Task: estimate the DFT (r2SCAN) result for LaYAl₃ [Cmcm].
Answer: nearest neighbours (Al–Al) 2.54 Å, nearest neighbours (Y–Al) 3.12 Å and nearest neighbours (La–Al) 3.35 Å

Q: What does DFT (r2SCAN) give for Sr₃Bi₂V₃O₁₄ [P-1]?
A: The nearest neighbours (V–O) is 1.67 Å, the nearest neighbours (Bi–O) is 2.10 Å and the nearest neighbours (Sr–O) is 2.51 Å.